Computed values

| Compound | Case | Method | Remark | Result |
|---|---|---|---|---|
| amorphous In-Ga-O with In:Ga = 1:2 | In atom (with a share of the trapped electrons; neighbours O at 2.10, 2.38 and 2.54 Å; nearest metal Ga at 3.04 Å; 2.52 Å from the defect) at an O vacancy holding one H (charge -1; as H on metal; the missing O was bonded to 1 In and 3 Ga; nearest metals Ga at 1.7 Å, Ga at 1.9 Å, Ga at 2.2 Å, In at 2.5 Å and Ga at 3.4 Å) | r2SCAN ΔSCF | not checked against measurements; a learned potential made the glass; it may ionize in a larger cell; metals trap two of the electrons, and in HSE06 such forms are almost never as stable as charge +1; without the cell's charged background, about 0.2 eV higher per unit of positive charge | XPS chemical shift ΔEb of the In 3d level relative to its mean in the defect-free film -1.09 eV |
| amorphous mixed oxide of indium, gallium and zinc in the atomic proportions 2:1:2 | In atom (with a share of the trapped electrons; neighbours O at 2.03, 2.16 and 2.19 Å; nearest metal Zn at 2.69 Å; 1.64 Å from the defect) at an O vacancy with one H 3.5 Å away (charge -1; as H on metal; the missing O was bonded to 2 In and 1 Zn; the metals nearest to the vacant site are In at 1.6 Å, Zn at 1.7 Å, Zn at 1.8 Å, In at 3.6 Å and Zn at 4.0 Å) | r2SCAN ΔSCF | not checked against measurements; a learned potential made the glass; metals trap two of the electrons, and in HSE06 such forms are almost never as stable as charge +1; without the cell's charged background, about 0.2 eV higher per unit of positive charge | XPS chemical shift ΔEb of the In 3d level relative to its mean in the defect-free film 0.08 eV |
| amorphous In-Zn-O with In:Zn = 5:1 | In atom (neighbours O at 2.18, 2.20, 2.22, 2.26 and 2.32 Å; H at 1.78 Å; nearest metal In at 3.08 Å; 1.78 Å from the defect) at interstitial H (charge -1; as H on metal; nearest metals In at 1.8 Å, In at 2.3 Å, In at 2.5 Å, In at 3.1 Å and In at 3.1 Å) | LAK ΔSCF on r2SCAN geometries | not checked against measurements; a learned potential made the glass; usually not the lowest form at this charge; includes a lasting rearrangement of the glass; without the cell's charged background, about 0.2 eV higher per unit of positive charge | XPS chemical shift ΔEb of the In 3d level relative to its mean in the defect-free film 0.09 eV |
| amorphous In-Ga-O with In:Ga = 2:1 | In atom (neighbours O at 2.07, 2.11, 2.30, 2.30 and 2.55 Å; H at 1.76 Å; nearest metal In at 3.03 Å; 1.76 Å from the defect) at an O vacancy holding one H (charge -1; as H on metal; the missing O was bonded to 2 In and 1 Ga; nearest metals In at 1.6 Å, Ga at 1.8 Å, In at 2.2 Å, In at 3.5 Å and In at 3.5 Å) | HSE06 ΔSCF on r2SCAN geometries | not checked against measurements; a learned potential made the glass; it may ionize in a larger cell; metals trap two of the electrons, and in HSE06 such forms are almost never as stable as charge +1; without the cell's charged background, about 0.2 eV higher per unit of positive charge | XPS chemical shift ΔEb of the In 3d level relative to its mean in the defect-free film -0.10 eV |
| amorphous SiO₂ on an amorphous InGaZnO₄ substrate | In atom (bonded to 5 O at 2.01 to 2.33 Å; 4.0 Å from the defect's centre; 0.7 Å into the amorphous SiO2 from the interface) at an O vacancy with added N (charge +5; 2.1 Å into the amorphous InGaZnO4 from the interface) in a stack | r2SCAN ΔSCF on HSE06 geometries | atoms' shifts narrowly missed their lab check; one small model of the interface; includes a wider rearrangement of the stack; an unsure alignment; atoms move off their sites; the passivant doesn't stay bonded at the defect; a final state kept from drawing electrons into an empty level | In 3d binding energy shift with respect to the same atom without the defect 2.20 eV |
| amorphous mixed oxide of indium, gallium and zinc in the atomic proportions 4:1:1 | In atom (with a share of the trapped electrons; neighbours O at 2.10, 2.16, 2.21 and 2.27 Å; nearest metal Ga at 2.73 Å; 1.8 Å from the defect) at an O vacancy (charge 0; the missing O was bonded to 2 In and 1 Ga; nearest metals Ga at 1.6 Å, In at 1.8 Å, In at 2.5 Å, In at 3.3 Å and In at 3.5 Å) | r2SCAN ΔSCF | not checked against measurements; a learned potential made the glass | XPS chemical shift ΔEb of the In 3d level relative to its mean in the defect-free film -0.18 eV |
| amorphous mixed oxide of indium, gallium and zinc in the atomic proportions 5:1:3 | In atom (with a share of the trapped electrons; neighbours O at 2.16, 2.24, 2.28, 2.31 and 2.34 Å; nearest metal In at 3.15 Å; 1.87 Å from the defect) at an O vacancy (charge 0; the missing O was bonded to 4 In; nearest metals In at 1.8 Å, In at 1.9 Å, In at 1.9 Å, In at 3.6 Å and In at 3.7 Å) | LAK ΔSCF on r2SCAN geometries | not checked against measurements; a learned potential made the glass | XPS chemical shift ΔEb of the In 3d level relative to its mean in the defect-free film -0.14 eV |
| amorphous In-Zn-O with In:Zn = 1:1 | In atom (with a share of the trapped electrons; neighbours O at 2.16, 2.26, 2.27, 2.29 and 2.29 Å; nearest metal Zn at 3.13 Å; 1.96 Å from the defect) at an O vacancy (charge 0; the missing O was bonded to 3 In; nearest metals In at 2.0 Å, In at 2.3 Å, In at 2.6 Å, Zn at 3.2 Å and Zn at 3.3 Å) | LAK ΔSCF on r2SCAN geometries | not checked against measurements; a learned potential made the glass; it may ionize in a larger cell | XPS chemical shift ΔEb of the In 3d level relative to its mean in the defect-free film -0.60 eV |
| amorphous In-Ga-Zn oxide (In:Ga:Zn = 2:3:1) | In atom (with a share of the trapped electrons; neighbours O at 2.12, 2.12, 2.13 and 2.16 Å; nearest metal Ga at 3.07 Å; 2.04 Å from the defect) at an O vacancy (charge 0; the missing O was bonded to 2 In and 2 Ga; nearest metals Ga at 1.6 Å, In at 2.0 Å, In at 2.2 Å, Ga at 2.2 Å and Zn at 3.5 Å) | LAK ΔSCF on r2SCAN geometries | not checked against measurements; a learned potential made the glass | XPS chemical shift ΔEb of the In 3d level relative to its mean in the defect-free film -0.22 eV |
| amorphous HfO₂ on an amorphous InGa₃Zn₂O₈ substrate | In atom (bonded to 6 O at 2.09 to 2.41 Å; 3.0 Å from the defect's centre; 2.0 Å into the amorphous InGa3Zn2O8 from the interface) at a Ga vacancy with added H (charge -2; 3.0 Å into the amorphous InGa3Zn2O8 from the interface) in a stack | PBEsol ΔSCF on HSE06 geometries | atoms' shifts narrowly missed their lab check; one small model of the interface; includes a wider rearrangement of the stack; an unsure alignment | In 3d binding energy shift with respect to the same atom without the defect -0.38 eV; initial-state In 3d binding energy shift relative to the same atom in the defect-free structure -0.38 eV; screening part of the defect-induced In 3d core-level shift (same atom, with vs. without the defect) 0.00 eV |
| amorphous mixed oxide of indium, gallium and zinc in the atomic proportions 1:3:6 | In atom (neighbours O at 2.11, 2.12, 2.21, 2.21, 2.27 and 2.32 Å; nearest metal Ga at 3.02 Å), pristine structure from quench run 6 | HSE06 ΔSCF on r2SCAN geometries | not checked against measurements; a learned potential made the glass | XPS chemical shift ΔEb of the In 3d level relative to its mean in the defect-free film -0.29 eV |
| amorphous mixed oxide of indium, gallium and zinc in the atomic proportions 1:4:1 | In atom (with a share of the trapped electrons; neighbours O at 2.12, 2.20, 2.34 and 2.50 Å; nearest metal Ga at 2.67 Å; 1.83 Å from the defect) at an O vacancy holding one H (charge -1; as H on metal; the missing O was bonded to 1 In, 1 Ga and 1 Zn; nearest metals Ga at 1.5 Å, In at 1.8 Å, Zn at 2.3 Å, In at 3.4 Å and Ga at 3.6 Å) | LAK ΔSCF on r2SCAN geometries | not checked against measurements; a learned potential made the glass; metals trap two of the electrons, and in HSE06 such forms are almost never as stable as charge +1; without the cell's charged background, about 0.2 eV higher per unit of positive charge | XPS chemical shift ΔEb of the In 3d level relative to its mean in the defect-free film -0.36 eV |
| amorphous In-Zn oxide (In:Zn = 1:2) | random atom, defect-free | r2SCAN ΔSCF | not checked against measurements; a learned potential made the glass | ΔEB(In 3d) relative to the In average in the defect-free film (mean of 14 sites) 0.02 eV; In 3d core-level binding energy shift relative to the In average in the defect-free film (minimum over 14 sites) -0.48 eV; In 3d core-level binding energy shift relative to the In average in the defect-free film (maximum over 14 sites) 0.54 eV; 1-standard-deviation spread of the In 3d XPS chemical shift over 14 sites 0.27 eV; In 3d BE shift vs. the defect-free film's In mean (average of the 9 sites with 5 O as bonded neighbors) 0.13 eV; In 3d BE shift vs. the defect-free film's In mean (average of the 5 sites with 6 O as bonded neighbors) -0.18 eV |
| a-In₂O₃ | In atom (neighbours O at 2.07, 2.10, 2.11, 2.22, 2.25 and 2.57 Å; nearest metal In at 3.05 Å), pristine structure from quench run 6 | r2SCAN ΔSCF | not checked against measurements; a learned potential made the glass | XPS chemical shift ΔEb of the In 3d level relative to its mean in the defect-free film -0.04 eV |